compound  system  theory  remark  integrated IR absorption intensity per cell, polarised along the surface normal [km/mol]
a-SiO$_{2}$ with 4.1 surface OH sites per nm²  band of the rock of CH3 bonded to N (the 2nd highest in wavenumber of 3 such; 3 modes per cell) at the reacting site before the step O-H* + O-Hf(C5H5)(NMe2)2* → (O)2Hf(C5H5)(NMe2)* + HNMe2 (earlier: HfCp(NMe2)3 binds at O-H and loses NMe2 as HNMe2), 1.5 nm² cell  PBEsol  not checked against measurements; one small patch, and a learned potential made the glass  13
hydroxylated monoclinic HfO2(-111), with 2.3 terminal OH and 2.3 bridging OH per nm²  band of the skeletal bend at W bonded to five F and two O (mixed with the skeletal bend at Hf bonded to F and six O; the 3rd highest in wavenumber of 3 such; one mode per cell) at the reacting site after the step O-H* + WF6 → O-WF5* + HF, 1.3 nm² cell  rev-vdW-DF2  not checked against measurements; the product may have lower forms; less sure, as it couples to atoms that were held  14
hydroxyl-covered (0001) face of alpha-Al$_{2}$O$_{3}$ with 15.3 bridged OH groups/nm²  band of the symmetric Mo-F stretch of F bonded to Mo (mixed with the Al-O stretch of OH bonded to two Al; bend of OH bonded to two Al; one mode per cell) at the reacting site after the step O-H* + MoF6 → O-MoF5* + HF, 1.4 nm² cell  r2SCAN+rVV10  not checked against measurements; the product may have lower forms  21
otherwise H-passivated (110) surface of Ge  band of the bend of H bonded to Ge and Si (the lower in wavenumber of 2 such; one mode per cell) at the reacting site after the step SiH3* → SiH* + H2(g) (at two bonded surface atoms (Ge-SiH3 and Ge-H)), 1.4 nm² cell  PBEsol  not checked against measurements; the product may have lower forms  0.2
β-Si$_{3}$N$_{4}$(0001) surface terminated with 6.0 NH$_{2}$ and 6.0 NH per nm²  band of the antisymmetric N-H stretch of weakly hydrogen-bonded NH2 bonded to Si (2 modes per cell) at the reacting site after the step N-H* + Hf(MeCp)2Me(OMe) → N-Hf(MeCp)2(OMe)* + CH4, 1.5 nm² cell  r2SCAN+rVV10  not checked against measurements; the product may have lower forms  28
AlN(10$\bar{1}$0) passivated with one NH$_{2}$ group on every outermost Al and one H atom on every outermost N  band of the Mo-O stretch of O bonded to Mo (mixed with the bend of NH bonded to Al and Mo; the higher in wavenumber of 2 such; one mode per cell) at the reacting site after the step N-H* + MoO2Cl2 → N-MoO2Cl* + HCl, 0.9 nm² cell  PBEsol  not checked against measurements; the product may have lower forms  0.9
2×1-reconstructed (100) face of silicon with one hydrogen atom chemisorbed on every dimer atom  band of the C-H stretch of CH bonded to two C and Hf (5 modes per cell) at the reacting site after the step Si-H* + HfCp(NMe2)3 → Si-Hf(C5H5)(NMe2)2* + HNMe2, 1.2 nm² cell  r2SCAN+rVV10  not checked against measurements; this method's intensities are noisy on Si and Ge, and weak ones by twofold or more; the product may have lower forms  1.6
a-Ta$_{2}$O$_{5}$ with 4.7 surface OH sites per nm²  band of the bend of OH bonded to Ta (mixed with the Ta-O stretch of OH bonded to Ta; the 3rd highest in wavenumber of 3 such; one mode per cell), 1.3 nm² cell  rev-vdW-DF2  not checked against measurements; one small patch, and a learned potential made the glass; less sure, as it couples to atoms that were held  50
Cu(111) with no preadsorbed species  band of the antisymmetric C-H stretch of CH2 bonded to C and S (mixed with the antisymmetric C-H stretch of CH3 bonded to C; one mode per cell) at the reacting site after the step EtSH → SEt* + H* (EtSH dissociates at a bond to H), 0.9 nm² cell  rev-vdW-DF2  not checked against measurements; the product may have lower forms  9.9